Relaxed structures from a DFT study of the reaction O-H* + ZnEt2 → O-ZnEt* + C2H6 (first ligand exchange) on β-Si3N4(0001) with 6.0 OH and 6.0 NH per nm²

They can include metastable forms and reference structures, such as a clean host or a free molecule. Learned potentials proposed many of the starting structures, and made any amorphous part.

A slab (C4H46N60O9Si45Zn), relaxed in r2SCAN+rVV10 with the first 60 atoms held:
165
Lattice="13.1581 0 0 -6.5791 11.3953 0 0 0 25" pbc="T T F"
H 10.907 0.976 6
H 6.859 1.361 6
H 1.971 1.461 6
H 4.328 4.775 6
H 0.28 5.159 6
H 8.55 5.26 6
H -2.251 8.573 6
H 6.859 8.958 6
H 1.971 9.058 6
H 4.546 1.866 6.36
H -0.657 2.727 6.36
H 9.269 3.005 6.359
H -2.033 5.664 6.36
H 5.922 6.525 6.36
H 2.689 6.803 6.359
H 4.546 9.463 6.36
H -0.657 10.323 6.36
H -3.89 10.602 6.359
N 8.772 0 7.197
Si 10.487 0.212 7.197
Si 7.731 1.379 7.197
Si 1.52 2.207 7.197
N -0.203 2.392 7.197
N 4.609 2.426 7.197
N 8.752 2.779 7.197
N 2.193 3.798 7.197
Si 3.908 4.011 7.197
Si 1.152 5.177 7.197
Si 8.099 6.006 7.197
N -1.97 6.225 7.197
N 6.376 6.191 7.197
N 2.173 6.577 7.197
N -4.386 7.597 7.197
Si -2.672 7.809 7.197
Si 7.731 8.975 7.197
Si 1.52 9.804 7.197
N -0.203 9.989 7.197
N 4.609 10.023 7.197
N -4.406 10.375 7.197
N 4.386 0 8.649
N 10.985 1.02 8.649
N 1.97 1.372 8.649
N 6.783 1.406 8.649
Si 5.059 1.591 8.649
Si -1.152 2.42 8.649
Si 9.251 3.586 8.649
N -2.193 3.799 8.649
N 4.406 4.818 8.649
N 0.203 5.205 8.649
N 8.549 5.171 8.649
Si -1.52 5.389 8.649
Si 5.427 6.218 8.649
Si 2.672 7.384 8.649
N 4.386 7.597 8.649
N -2.173 8.617 8.649
N 1.97 8.969 8.649
N 6.782 9.003 8.649
Si 5.059 9.188 8.649
Si -1.152 10.017 8.649
Si -3.908 11.183 8.649
N 8.772 0 10.119
Si 10.493 0.199 10.098
Si 7.74 1.39 10.098
Si 1.505 2.209 10.098
N -0.221 2.396 10.101
N 4.614 2.409 10.101
N 8.768 2.789 10.099
N 2.193 3.798 10.116
Si 3.913 3.997 10.098
Si 1.161 5.189 10.098
Si 8.082 6.008 10.094
N -1.964 6.207 10.101
N 6.358 6.196 10.098
N 2.186 6.59 10.099
N -4.386 7.597 10.122
Si -2.665 7.795 10.099
Si 7.74 8.988 10.098
Si 1.504 9.806 10.098
N -0.222 9.994 10.101
N 4.615 10.006 10.1
N -4.391 10.388 10.099
N 1.944 1.375 11.548
N 4.415 4.794 11.548
N 0.223 5.225 11.55
N 8.522 5.172 11.542
N 1.942 8.974 11.548
N 10.994 0.995 11.551
N 6.801 1.431 11.55
Si 5.08 1.59 11.566
Si -1.161 2.404 11.567
Si 9.25 3.604 11.559
Si -1.496 5.387 11.567
Si 5.411 6.205 11.56
Si 2.664 7.405 11.562
N -2.167 8.592 11.553
N 6.801 9.025 11.55
Si 5.08 9.183 11.563
Si -1.166 10.001 11.566
Si -3.913 11.202 11.563
N 4.387 0.002 11.665
N -2.19 3.799 11.663
N 4.384 7.599 11.657
Si 10.471 0.218 13.016
Si 7.733 1.359 13.017
Si 1.538 2.219 13.015
N -0.165 2.416 12.973
N 4.578 2.45 12.974
N 8.765 2.735 12.973
Si 3.894 4.025 13.017
Si 1.158 5.159 13.015
Si 8.106 6.019 12.998
N -2.007 6.246 12.968
N 6.411 6.221 12.956
N 2.18 6.536 12.967
Si -2.688 7.816 13.021
Si 7.73 8.957 13.019
Si 1.536 9.814 13.016
N -0.168 10.014 12.971
N 4.568 10.039 12.968
N -4.397 10.327 12.966
N 8.772 0 13.138
N 2.198 3.798 13.128
N 8.77 7.592 13.161
H 4.111 1.832 13.637
H 9.546 2.619 13.622
H 2.945 6.45 13.636
H 4.109 9.418 13.635
H -3.632 10.244 13.635
H -0.475 10.721 13.639
H -0.479 3.112 13.65
H -2.416 5.623 13.664
H 6.085 6.888 13.654
H 8.47 4.177 14.121
H 1.868 0.448 14.266
O 10.91 1.079 14.328
O 6.757 1.324 14.323
O 2.071 1.395 14.319
H 11.825 1.397 14.292
H 6.03 1.963 14.254
O 4.31 4.89 14.336
O 0.212 5.103 14.337
O 8.607 5.134 14.28
H 1.87 8.042 14.262
O -2.24 8.684 14.33
O 6.754 8.937 14.324
H -1.32 8.985 14.275
O 2.064 8.991 14.321
H 6.027 9.576 14.251
H 5.237 5.156 14.387
H -0.503 5.753 14.356
H 10.78 3.889 15.041
H 6.726 6.95 15.94
C -2.154 3.934 16.114
H -1.103 3.646 16.225
H -1.856 6.09 16.183
H 6.404 5.304 16.468
H 10.402 3.151 16.582
Zn 8.828 5.807 16.626
C -2.449 5.321 16.698
C 6.937 6.227 16.738
H -2.107 5.355 17.737
H 5.322 6.948 18.038
C 6.401 6.764 18.068
H 6.881 7.707 18.338
H 6.584 6.067 18.888

A slab (C4H46N60O9Si45Zn), relaxed in r2SCAN+rVV10 with the first 60 atoms held:
165
Lattice="13.1581 0 0 -6.5791 11.3953 0 0 0 25" pbc="T T F"
H 10.907 0.976 6
H 6.859 1.361 6
H 1.971 1.461 6
H 4.328 4.775 6
H 0.28 5.159 6
H 8.55 5.26 6
H -2.251 8.573 6
H 6.859 8.958 6
H 1.971 9.058 6
H 4.546 1.866 6.36
H -0.657 2.727 6.36
H 9.269 3.005 6.359
H -2.033 5.664 6.36
H 5.922 6.525 6.36
H 2.689 6.803 6.359
H 4.546 9.463 6.36
H -0.657 10.323 6.36
H -3.89 10.602 6.359
N 8.772 0 7.197
Si 10.487 0.212 7.197
Si 7.731 1.379 7.197
Si 1.52 2.207 7.197
N -0.203 2.392 7.197
N 4.609 2.426 7.197
N 8.752 2.779 7.197
N 2.193 3.798 7.197
Si 3.908 4.011 7.197
Si 1.152 5.177 7.197
Si 8.099 6.006 7.197
N -1.97 6.225 7.197
N 6.376 6.191 7.197
N 2.173 6.577 7.197
N -4.386 7.597 7.197
Si -2.672 7.809 7.197
Si 7.731 8.975 7.197
Si 1.52 9.804 7.197
N -0.203 9.989 7.197
N 4.609 10.023 7.197
N -4.406 10.375 7.197
N 4.386 0 8.649
N 10.985 1.02 8.649
N 1.97 1.372 8.649
N 6.783 1.406 8.649
Si 5.059 1.591 8.649
Si -1.152 2.42 8.649
Si 9.251 3.586 8.649
N -2.193 3.799 8.649
N 4.406 4.818 8.649
N 0.203 5.205 8.649
N 8.549 5.171 8.649
Si -1.52 5.389 8.649
Si 5.427 6.218 8.649
Si 2.672 7.384 8.649
N 4.386 7.597 8.649
N -2.173 8.617 8.649
N 1.97 8.969 8.649
N 6.782 9.003 8.649
Si 5.059 9.188 8.649
Si -1.152 10.017 8.649
Si -3.908 11.183 8.649
N 8.772 0 10.116
Si 10.492 0.198 10.098
Si 7.74 1.391 10.098
Si 1.503 2.209 10.095
N -0.221 2.397 10.098
N 4.614 2.409 10.1
N 8.765 2.792 10.099
N 2.193 3.798 10.121
Si 3.914 3.997 10.099
Si 1.161 5.19 10.099
Si 8.083 6.008 10.098
N -1.965 6.207 10.099
N 6.357 6.197 10.101
N 2.188 6.589 10.1
N -4.386 7.597 10.118
Si -2.665 7.795 10.098
Si 7.74 8.987 10.099
Si 1.505 9.806 10.098
N -0.221 9.993 10.1
N 4.614 10.006 10.1
N -4.39 10.386 10.099
N 10.994 0.995 11.549
N 1.942 1.373 11.544
N 6.801 1.429 11.55
N 0.221 5.226 11.55
N 8.52 5.176 11.549
N -2.164 8.592 11.55
N 1.943 8.973 11.549
Si 5.082 1.589 11.565
Si -1.168 2.406 11.561
Si 9.243 3.606 11.563
N 4.414 4.793 11.551
Si -1.5 5.384 11.562
Si 5.413 6.204 11.565
Si 2.665 7.404 11.565
N 6.802 9.031 11.552
Si 5.08 9.187 11.566
Si -1.162 10 11.566
Si -3.907 11.201 11.558
N 4.39 0.001 11.663
N 10.963 3.799 11.658
N 4.386 7.599 11.665
Si 10.472 0.225 13.017
Si 7.735 1.36 13.016
Si 1.528 2.223 13.002
N -0.169 2.423 12.958
N 4.569 2.446 12.968
N 8.758 2.737 12.968
Si 3.89 4.019 13.019
Si 1.149 5.158 13.02
Si 8.115 6.018 13.016
N -2.012 6.239 12.967
N 6.411 6.218 12.97
N 2.177 6.531 12.968
Si -2.687 7.813 13.015
Si 7.734 8.96 13.02
Si 1.537 9.816 13.016
N -0.167 10.014 12.972
N 4.574 10.045 12.973
N -4.387 10.333 12.975
N 8.774 0 13.132
N -4.386 7.599 13.138
N 2.191 3.797 13.151
H 4.13 1.822 13.646
H 9.523 2.652 13.637
H -0.491 3.104 13.646
H -2.466 5.619 13.637
H 2.942 6.447 13.638
H 6.104 6.927 13.637
H 4.106 9.427 13.636
H -3.604 10.207 13.621
H -0.479 10.713 13.648
H 1.945 0.38 14.084
H 6.026 9.564 14.249
O 10.894 1.086 14.336
O 2.039 1.339 14.28
O 6.774 1.312 14.33
H 6.045 1.948 14.301
H 8.445 4.245 14.261
O 4.344 4.885 14.325
O 0.176 5.12 14.326
H 5.263 5.19 14.262
O 8.64 5.193 14.321
H -0.546 5.766 14.272
H 1.866 8.045 14.267
O -2.246 8.674 14.325
O 6.757 8.929 14.325
H -1.333 8.997 14.285
O 2.069 8.992 14.32
H 11.824 1.349 14.374
H 4.217 0.152 15.043
H -0.238 2.478 15.911
C 4.303 0.002 16.125
H -3.942 10.024 16.261
H -1.477 10.663 16.277
H 4.661 0.948 16.541
Zn 1.544 0.872 16.697
C -3.606 10.951 16.741
C 0.069 2.116 16.901
H 11.557 0.725 17.167
H 0.463 3.009 17.402
C 12.012 1.583 17.668
H 11.228 2.339 17.777
H -3.441 10.679 17.789
H 12.286 1.259 18.675

A slab (C4H46N60O9Si45Zn), relaxed in r2SCAN+rVV10 with the first 60 atoms held:
165
Lattice="13.1581 0 0 -6.5791 11.3953 0 0 0 25" pbc="T T F"
H 10.907 0.976 6
H 6.859 1.361 6
H 1.971 1.461 6
H 4.328 4.775 6
H 0.28 5.159 6
H 8.55 5.26 6
H -2.251 8.573 6
H 6.859 8.958 6
H 1.971 9.058 6
H 4.546 1.866 6.36
H -0.657 2.727 6.36
H 9.269 3.005 6.359
H -2.033 5.664 6.36
H 5.922 6.525 6.36
H 2.689 6.803 6.359
H 4.546 9.463 6.36
H -0.657 10.323 6.36
H -3.89 10.602 6.359
N 8.772 0 7.197
Si 10.487 0.212 7.197
Si 7.731 1.379 7.197
Si 1.52 2.207 7.197
N -0.203 2.392 7.197
N 4.609 2.426 7.197
N 8.752 2.779 7.197
N 2.193 3.798 7.197
Si 3.908 4.011 7.197
Si 1.152 5.177 7.197
Si 8.099 6.006 7.197
N -1.97 6.225 7.197
N 6.376 6.191 7.197
N 2.173 6.577 7.197
N -4.386 7.597 7.197
Si -2.672 7.809 7.197
Si 7.731 8.975 7.197
Si 1.52 9.804 7.197
N -0.203 9.989 7.197
N 4.609 10.023 7.197
N -4.406 10.375 7.197
N 4.386 0 8.649
N 10.985 1.02 8.649
N 1.97 1.372 8.649
N 6.783 1.406 8.649
Si 5.059 1.591 8.649
Si -1.152 2.42 8.649
Si 9.251 3.586 8.649
N -2.193 3.799 8.649
N 4.406 4.818 8.649
N 0.203 5.205 8.649
N 8.549 5.171 8.649
Si -1.52 5.389 8.649
Si 5.427 6.218 8.649
Si 2.672 7.384 8.649
N 4.386 7.597 8.649
N -2.173 8.617 8.649
N 1.97 8.969 8.649
N 6.782 9.003 8.649
Si 5.059 9.188 8.649
Si -1.152 10.017 8.649
Si -3.908 11.183 8.649
N 8.772 0 10.117
Si 10.492 0.199 10.098
Si 7.74 1.39 10.098
Si 1.504 2.21 10.095
N -0.221 2.396 10.101
N 4.613 2.408 10.1
N 8.766 2.791 10.1
N 2.192 3.798 10.119
Si 3.913 3.997 10.096
Si 1.161 5.19 10.098
Si 8.084 6.008 10.097
N -1.965 6.207 10.101
N 6.359 6.196 10.099
N 2.186 6.59 10.101
N -4.385 7.597 10.117
Si -2.665 7.795 10.098
Si 7.74 8.986 10.097
Si 1.505 9.807 10.098
N -0.221 9.995 10.1
N 4.614 10.006 10.101
N -4.392 10.388 10.101
N 10.992 0.997 11.549
N 1.946 1.376 11.546
N 6.798 1.427 11.548
N 4.414 4.796 11.545
N 0.22 5.225 11.549
N 8.525 5.175 11.547
N -2.164 8.593 11.549
N 1.943 8.974 11.549
N 6.799 9.023 11.546
Si 5.078 1.589 11.565
Si -1.164 2.403 11.566
Si 9.244 3.604 11.564
Si -1.501 5.385 11.565
Si 5.415 6.205 11.563
Si 2.665 7.404 11.565
Si 5.079 9.187 11.566
Si -1.164 10.002 11.565
Si -3.915 11.199 11.565
N 4.385 0.001 11.669
N -2.192 3.797 11.667
N 4.386 7.598 11.666
Si 10.466 0.225 13.016
Si 7.729 1.36 13.016
Si 1.542 2.225 13.002
N -0.16 2.413 12.968
N 4.57 2.454 12.967
N 8.752 2.736 12.969
Si 3.892 4.029 13.014
Si 1.149 5.159 13.016
Si 8.119 6.015 13.014
N -2.008 6.245 12.97
N 6.416 6.214 12.965
N 2.174 6.534 12.97
Si -2.688 7.82 13.015
Si 7.726 8.95 13.014
Si 1.538 9.815 13.016
N -0.166 10.014 12.97
N 4.572 10.05 12.969
N -4.413 10.334 12.976
N 8.769 0.002 13.136
N 2.195 3.802 13.141
N -4.384 7.597 13.134
H 4.127 1.833 13.644
H 9.518 2.648 13.637
H -0.477 3.11 13.642
H -2.47 5.626 13.636
H 2.94 6.447 13.638
H 6.109 6.922 13.633
H 4.132 9.43 13.649
H -3.641 10.233 13.635
H -0.473 10.723 13.636
H 1.867 0.431 14.222
O 10.896 1.1 14.326
O 6.755 1.312 14.325
O 2.076 1.38 14.305
H 11.83 1.354 14.327
H 6.048 1.974 14.292
H 8.443 4.248 14.27
O 4.335 4.911 14.311
O 0.173 5.108 14.323
H 5.26 5.201 14.265
O 8.647 5.194 14.322
H -0.548 5.755 14.27
H 1.863 8.047 14.273
O -2.24 8.692 14.321
O 6.744 8.87 14.313
H -1.321 8.996 14.263
O 2.064 8.994 14.324
H 6.061 9.555 14.324
H 6.492 11.354 15.782
H 2.206 4.091 16.108
H -4.337 10.338 16.104
H 4.262 2.571 16.169
C 0.469 0.094 16.72
Zn 1.368 1.815 16.741
H 7.597 9.363 16.887
C -5.093 10.35 16.897
C 3.909 3.13 17.042
C 2.407 3.43 16.957
H 4.511 4.044 17.091
H 12.873 0.041 17.511
H 2.086 3.976 17.85
H -4.547 10.445 17.839
H 4.156 2.529 17.921

A slab (C4H46N60O9Si45Zn), relaxed in r2SCAN+rVV10 with the first 60 atoms held:
165
Lattice="13.1581 0 0 -6.5791 11.3953 0 0 0 25" pbc="T T F"
H 10.907 0.976 6
H 6.859 1.361 6
H 1.971 1.461 6
H 4.328 4.775 6
H 0.28 5.159 6
H 8.55 5.26 6
H -2.251 8.573 6
H 6.859 8.958 6
H 1.971 9.058 6
H 4.546 1.866 6.36
H -0.657 2.727 6.36
H 9.268 3.005 6.359
H -2.033 5.664 6.36
H 5.922 6.525 6.36
H 2.69 6.803 6.359
H 4.546 9.463 6.36
H -0.657 10.323 6.36
H -3.89 10.602 6.359
N 8.772 0 7.197
Si 10.487 0.212 7.197
Si 7.731 1.378 7.197
Si 1.52 2.207 7.197
N -0.203 2.392 7.197
N 4.609 2.426 7.197
N 8.752 2.779 7.197
N 2.193 3.798 7.197
Si 3.908 4.011 7.197
Si 1.152 5.177 7.197
Si 8.099 6.006 7.197
N -1.97 6.225 7.197
N 6.376 6.19 7.197
N 2.173 6.577 7.197
N -4.386 7.597 7.197
Si -2.672 7.809 7.197
Si 7.731 8.975 7.197
Si 1.52 9.804 7.197
N -0.203 9.989 7.197
N 4.609 10.023 7.197
N -4.406 10.375 7.197
N 4.386 0 8.649
N 10.985 1.02 8.649
N 1.97 1.372 8.649
N 6.782 1.406 8.649
Si 5.059 1.591 8.649
Si -1.152 2.42 8.649
Si 9.251 3.586 8.649
N -2.193 3.798 8.649
N 4.406 4.818 8.649
N 0.203 5.205 8.649
N 8.549 5.171 8.649
Si -1.52 5.39 8.649
Si 5.427 6.218 8.649
Si 2.672 7.384 8.649
N 4.386 7.597 8.649
N -2.173 8.617 8.649
N 1.97 8.969 8.649
N 6.782 9.003 8.649
Si 5.059 9.188 8.649
Si -1.152 10.017 8.649
Si -3.908 11.183 8.649
N 8.772 0 10.118
Si 10.493 0.199 10.099
Si 7.74 1.39 10.098
Si 1.504 2.209 10.098
N -0.221 2.396 10.101
N 4.614 2.409 10.102
N 8.767 2.79 10.1
N 2.192 3.797 10.114
Si 3.912 3.997 10.097
Si 1.161 5.188 10.097
Si 8.083 6.008 10.095
N -1.964 6.208 10.101
N 6.358 6.196 10.099
N 2.185 6.59 10.099
N -4.386 7.597 10.123
Si -2.665 7.796 10.1
Si 7.74 8.988 10.099
Si 1.504 9.807 10.098
N -0.223 9.994 10.101
N 4.615 10.006 10.101
N -4.392 10.387 10.1
N 1.942 1.374 11.548
N 4.412 4.796 11.545
N 0.221 5.225 11.548
N 8.524 5.172 11.543
N 1.942 8.974 11.548
N 10.994 0.995 11.55
N 6.801 1.432 11.551
Si 5.08 1.591 11.568
Si -1.162 2.404 11.567
Si 9.25 3.604 11.56
Si -1.497 5.388 11.566
Si 5.412 6.204 11.562
Si 2.664 7.405 11.561
N -2.168 8.593 11.552
N 6.801 9.023 11.551
Si 5.08 9.183 11.564
Si -1.166 10.003 11.566
Si -3.915 11.201 11.565
N 4.386 0.003 11.668
N -2.19 3.799 11.663
N 4.385 7.598 11.66
Si 10.472 0.219 13.017
Si 7.733 1.359 13.018
Si 1.537 2.219 13.013
N -0.167 2.416 12.973
N 4.579 2.455 12.976
N 8.765 2.736 12.975
Si 3.889 4.027 13.012
Si 1.157 5.16 13.011
Si 8.109 6.017 13
N -2.004 6.249 12.966
N 6.413 6.215 12.955
N 2.176 6.537 12.966
Si -2.687 7.817 13.021
Si 7.728 8.953 13.021
Si 1.537 9.815 13.015
N -0.167 10.015 12.97
N 4.572 10.041 12.97
N -4.402 10.327 12.968
N 8.773 0 13.138
N 2.194 3.798 13.118
N 8.772 7.591 13.161
H 4.113 1.838 13.641
H 9.547 2.618 13.622
H -0.477 3.117 13.647
H 2.942 6.45 13.635
H 4.113 9.42 13.637
H -3.637 10.245 13.637
H -0.474 10.721 13.639
H -2.402 5.628 13.669
H 6.08 6.87 13.66
H 8.471 4.182 14.134
H 1.868 0.452 14.268
O 10.91 1.085 14.327
O 6.758 1.319 14.325
O 2.071 1.398 14.319
H 11.825 1.403 14.286
H 6.034 1.961 14.264
O 4.283 4.905 14.329
O 0.22 5.095 14.338
O 8.612 5.139 14.287
H 1.87 8.042 14.259
O -2.24 8.687 14.328
O 6.756 8.923 14.33
H -1.319 8.987 14.274
O 2.064 8.991 14.321
H 6.033 9.567 14.269
H 5.219 5.11 14.438
H -0.487 5.75 14.389
H 10.797 3.904 15.078
H 6.521 4.16 16.007
H -1.807 6.193 16.016
C -2.094 4.03 16.135
H 6.602 6.745 16.051
H -1.044 3.74 16.232
C -2.36 5.462 16.621
Zn 8.906 5.899 16.619
H 10.472 3.293 16.684
C 6.298 4.759 16.899
C 6.997 6.126 16.866
H 5.209 4.836 16.967
H -1.964 5.579 17.634
H 6.629 4.16 17.751
H 6.771 6.676 17.784

A slab (C2H40N60O9Si45Zn), relaxed in r2SCAN+rVV10 with the first 60 atoms held:
157
Lattice="13.1581 0 0 -6.5791 11.3953 0 0 0 25" pbc="T T F"
H 10.907 0.976 6
H 6.859 1.361 6
H 1.971 1.461 6
H 4.328 4.775 6
H 0.28 5.159 6
H 8.55 5.26 6
H -2.251 8.573 6
H 6.859 8.958 6
H 1.971 9.058 6
H 4.546 1.866 6.36
H -0.657 2.727 6.36
H 9.269 3.005 6.359
H -2.033 5.664 6.36
H 5.922 6.525 6.36
H 2.689 6.803 6.359
H 4.546 9.463 6.36
H -0.657 10.323 6.36
H -3.89 10.602 6.359
N 8.772 0 7.197
Si 10.487 0.212 7.197
Si 7.731 1.379 7.197
Si 1.52 2.207 7.197
N -0.203 2.392 7.197
N 4.609 2.426 7.197
N 8.752 2.779 7.197
N 2.193 3.798 7.197
Si 3.908 4.011 7.197
Si 1.152 5.177 7.197
Si 8.099 6.006 7.197
N -1.97 6.225 7.197
N 6.376 6.191 7.197
N 2.173 6.577 7.197
N -4.386 7.597 7.197
Si -2.672 7.809 7.197
Si 7.731 8.975 7.197
Si 1.52 9.804 7.197
N -0.203 9.989 7.197
N 4.609 10.023 7.197
N -4.406 10.375 7.197
N 4.386 0 8.649
N 10.985 1.02 8.649
N 1.97 1.372 8.649
N 6.783 1.406 8.649
Si 5.059 1.591 8.649
Si -1.152 2.42 8.649
Si 9.251 3.586 8.649
N -2.193 3.799 8.649
N 4.406 4.818 8.649
N 0.203 5.205 8.649
N 8.549 5.171 8.649
Si -1.52 5.389 8.649
Si 5.427 6.218 8.649
Si 2.672 7.384 8.649
N 4.386 7.597 8.649
N -2.173 8.617 8.649
N 1.97 8.969 8.649
N 6.782 9.003 8.649
Si 5.059 9.188 8.649
Si -1.152 10.017 8.649
Si -3.908 11.183 8.649
N 8.773 0.001 10.123
Si 10.493 0.2 10.099
Si 7.739 1.391 10.098
Si 1.508 2.208 10.104
N -0.22 2.397 10.101
N 4.614 2.408 10.099
N 8.767 2.789 10.1
N 2.193 3.799 10.113
Si 3.913 3.996 10.096
Si 1.161 5.187 10.096
Si 8.085 6.007 10.099
N -1.97 6.205 10.099
N 6.36 6.195 10.099
N 2.185 6.59 10.099
N -4.385 7.597 10.122
Si -2.665 7.795 10.098
Si 7.741 8.988 10.095
Si 1.504 9.807 10.098
N -0.222 9.995 10.101
N 4.611 10.005 10.099
N -4.395 10.39 10.099
N 6.797 1.427 11.549
N 4.419 4.792 11.544
N 0.217 5.23 11.544
N 8.523 5.169 11.549
N -2.16 8.587 11.55
N 1.942 8.974 11.549
N 6.794 9.013 11.54
N 11.002 0.991 11.552
N 1.943 1.379 11.558
Si 5.074 1.586 11.565
Si -1.155 2.403 11.569
Si 9.248 3.6 11.563
Si -1.502 5.386 11.562
Si 5.415 6.201 11.561
Si 2.663 7.403 11.562
Si 5.075 9.179 11.558
Si -1.169 10.003 11.564
Si -3.924 11.203 11.569
N -2.189 3.795 11.667
N 4.384 7.593 11.662
N -2.198 11.394 11.666
N -4.405 10.299 12.945
Si 10.471 0.218 13.017
Si 7.73 1.357 13.016
Si 1.551 2.203 13.049
N -0.165 2.413 12.988
N 4.567 2.445 12.972
N 8.761 2.728 12.968
Si 3.884 4.021 13.008
Si 1.153 5.159 13.006
Si 8.114 6.003 13.019
N -2.013 6.241 12.97
N 6.411 6.21 12.967
N 2.173 6.54 12.972
Si -2.692 7.818 13.017
Si 7.728 8.938 13.002
Si 1.534 9.813 13.017
N -0.17 10.017 12.97
N 4.565 10.032 12.971
N 2.19 3.808 13.107
N 2.194 11.393 13.15
N 8.77 7.583 13.154
H 4.071 1.829 13.62
H 9.531 2.635 13.631
H -0.452 3.162 13.62
H -2.477 5.619 13.632
H 2.948 6.436 13.628
H 6.104 6.919 13.633
H 4.075 9.411 13.616
H -3.659 10.272 13.636
H -0.474 10.732 13.631
H 11.844 1.456 14.16
H 6.003 1.95 14.214
H -0.554 5.752 14.245
H 1.876 8.03 14.236
H -1.313 8.998 14.234
H 5.978 9.525 14.166
O 10.953 1.088 14.312
O 6.742 1.325 14.315
O 2.114 1.429 14.329
H 8.444 4.224 14.252
O 4.335 4.891 14.316
O 0.172 5.111 14.313
H 5.256 5.19 14.254
O 8.633 5.173 14.325
O -2.229 8.686 14.32
O 6.727 8.915 14.295
O 2.059 8.981 14.319
Zn 1.589 0.206 15.525
H -4.528 8.596 16.163
H 6.739 10.122 16.87
C -5.378 10.435 16.978
C -4.455 9.217 17.056
H -3.407 9.499 17.172
H -4.721 8.588 17.911
H -5.321 11.028 17.895

A slab (C2H40N60O9Si45Zn), relaxed in r2SCAN+rVV10 with the first 60 atoms held:
157
Lattice="13.1581 0 0 -6.5791 11.3953 0 0 0 25" pbc="T T F"
H 10.907 0.976 6
H 6.859 1.361 6
H 1.971 1.461 6
H 4.328 4.775 6
H 0.28 5.159 6
H 8.55 5.26 6
H -2.251 8.573 6
H 6.859 8.958 6
H 1.971 9.058 6
H 4.546 1.866 6.36
H -0.657 2.727 6.36
H 9.269 3.005 6.359
H -2.033 5.664 6.36
H 5.922 6.525 6.36
H 2.689 6.803 6.359
H 4.546 9.463 6.36
H -0.657 10.323 6.36
H -3.89 10.602 6.359
N 8.772 0 7.197
Si 10.487 0.212 7.197
Si 7.731 1.379 7.197
Si 1.52 2.207 7.197
N -0.203 2.392 7.197
N 4.609 2.426 7.197
N 8.752 2.779 7.197
N 2.193 3.798 7.197
Si 3.908 4.011 7.197
Si 1.152 5.177 7.197
Si 8.099 6.006 7.197
N -1.97 6.225 7.197
N 6.376 6.191 7.197
N 2.173 6.577 7.197
N -4.386 7.597 7.197
Si -2.672 7.809 7.197
Si 7.731 8.975 7.197
Si 1.52 9.804 7.197
N -0.203 9.989 7.197
N 4.609 10.023 7.197
N -4.406 10.375 7.197
N 4.386 0 8.649
N 10.985 1.02 8.649
N 1.97 1.372 8.649
N 6.783 1.406 8.649
Si 5.059 1.591 8.649
Si -1.152 2.42 8.649
Si 9.251 3.586 8.649
N -2.193 3.799 8.649
N 4.406 4.818 8.649
N 0.203 5.205 8.649
N 8.549 5.171 8.649
Si -1.52 5.389 8.649
Si 5.427 6.218 8.649
Si 2.672 7.384 8.649
N 4.386 7.597 8.649
N -2.173 8.617 8.649
N 1.97 8.969 8.649
N 6.782 9.003 8.649
Si 5.059 9.188 8.649
Si -1.152 10.017 8.649
Si -3.908 11.183 8.649
N 8.772 0.001 10.122
Si 10.493 0.2 10.099
Si 7.739 1.391 10.098
Si 1.507 2.206 10.106
N -0.22 2.396 10.102
N 4.613 2.407 10.099
N 8.767 2.789 10.099
N 2.193 3.797 10.113
Si 3.912 3.996 10.096
Si 1.161 5.187 10.096
Si 8.085 6.007 10.099
N -1.97 6.205 10.099
N 6.36 6.196 10.099
N 2.185 6.589 10.099
N -4.386 7.597 10.123
Si -2.665 7.795 10.098
Si 7.741 8.99 10.095
Si 1.504 9.807 10.098
N -0.221 9.994 10.1
N 4.611 10.005 10.098
N -4.394 10.39 10.099
N 6.798 1.427 11.549
N 4.419 4.793 11.544
N 0.216 5.231 11.544
N 8.522 5.169 11.549
N 1.942 8.973 11.549
N 6.794 9.02 11.541
N 11.001 0.991 11.552
N 1.939 1.376 11.561
Si 5.075 1.587 11.564
Si -1.156 2.402 11.57
Si 9.248 3.6 11.563
Si -1.502 5.384 11.562
Si 5.414 6.201 11.561
Si 2.662 7.402 11.562
N -2.159 8.586 11.55
Si 5.074 9.179 11.557
Si -1.168 10.002 11.563
Si -3.921 11.205 11.568
N -2.19 3.795 11.666
N 4.384 7.593 11.661
N -2.196 11.394 11.665
N -4.388 10.294 12.95
Si 10.47 0.218 13.018
Si 7.73 1.357 13.016
N -0.166 2.413 12.987
N 4.567 2.446 12.971
N 8.761 2.728 12.969
Si 3.883 4.022 13.008
Si 1.152 5.158 13.006
Si 8.113 6.003 13.019
N -2.012 6.24 12.971
N 6.411 6.212 12.968
N 2.171 6.54 12.971
Si -2.692 7.814 13.015
Si 7.73 8.94 13.002
Si 1.534 9.813 13.016
N -0.17 10.015 12.971
N 4.56 10.03 12.97
Si 1.548 2.202 13.054
N 2.189 3.808 13.104
N 2.193 11.393 13.149
N 8.77 7.583 13.154
H 4.066 1.832 13.617
H 9.531 2.634 13.631
H -0.458 3.154 13.626
H -2.475 5.617 13.633
H 2.945 6.437 13.629
H 6.103 6.92 13.634
H 4.068 9.409 13.614
H -3.6 10.202 13.588
H -0.471 10.735 13.628
H 5.968 9.529 14.146
H 11.848 1.441 14.176
H 6.001 1.949 14.212
H 8.445 4.222 14.248
H -0.551 5.754 14.248
H 1.875 8.031 14.237
H -1.318 9.001 14.238
O 10.951 1.083 14.315
O 6.74 1.324 14.314
O 2.108 1.442 14.34
O 4.334 4.892 14.315
O 0.173 5.112 14.314
H 5.255 5.188 14.256
O 8.633 5.172 14.323
O -2.235 8.689 14.319
O 6.725 8.93 14.291
O 2.059 8.981 14.319
Zn 1.827 0.061 15.446
H -4.532 9.21 16.388
H 6.189 9.741 16.826
C -4.828 10.16 16.84
C 6.971 10.031 17.529
H -4.052 10.42 17.565
H 6.66 10.963 18.004
H 7.004 9.264 18.308
